N4 Ti3 (P-3m1) by r2SCAN → formation energy -1.50 eV per atom
Au3 Ge1 La4 (001) surface (Pmm2) by r2SCAN → adsorption energy of whole NH3 in r2SCAN -0.74 eV